Calculated properties

interstitial H near the interface of SiO2 with the polar 4H-SiC faces, (0001) and (000-1) (1.0 Å into the 4H-SiC from interface 1, the Si face, (0001), of 4H-SiC against SiO2, bonded to 1 C + 1 Si at charge +1, bonded to 3 Si at charge -1) was studied in HISS (remark: one site in one model; a metastable level in HSE06; its depth differs with its charge; the same calculation in HSE06 missed its lab check), where its 0/-1 trap level above the valence band edge of 4H-SiC equals 1.68 eV.